## amorphous SiO2 with 4.1×10¹⁴ OH/cm², reaction O-H* + Hf(NMe2)4 → O-Hf(NMe2)3* + HNMe2 (Hf(NMe2)4 = tetrakis(dimethylamido)hafnium) at a full inhibitor layer of tris(dimethylamino)(methyl)silane (bound by SiMe(NMe2)3 + H* → SiC5H15N2* + C2H7N; 1.4 per nm²), 1.45 nm² cell
ωB97M-V//r2SCAN+rVV10 results
remark: not checked against measurements; one patch of a glass that a learned potential made; the slab has a lower form
transition-state energy relative to the separated reactants: -0.61 eV
ΔE‡ (from the adsorbed state): 0.43 eV
reaction energy from the separated reactants to the adsorbed products: -1.50 eV
reaction energy from the separated reactants to the separated products: -1.03 eV